Calculated properties

Hf6C4As (Cmcm), neutral C vacancy, Wyckoff site 8f, x = 0, y = 0.36, z = 0.04, C-rich chemical potential by DFT-r2SCAN => unrelaxed defect formation energy 3.02 eV
Ba2LaNbO6 (C2/m), neutral Nb vacancy, niobium-rich environment by DFT-r2SCAN => E_f 15.6 eV
CuAlTeSe (Cc), N-for-Se substitution by DD-RSH-CAM => transition level ε(0/-) measured from the VBM 0.56 eV, transition level ε(0/-) measured down from the CBM 2.15 eV
bismuth oxyselenide (Bi2O2Se) (I4/mmm), (1 0 1) face, top layer Bi, then O, from the bulk band edges by DFT-r2SCAN => ionization potential (IP) 4.3 eV; vs measured: Bi2O2Se (I4/mmm): ionisation energy = 5.1 eV (n-type, valence band level)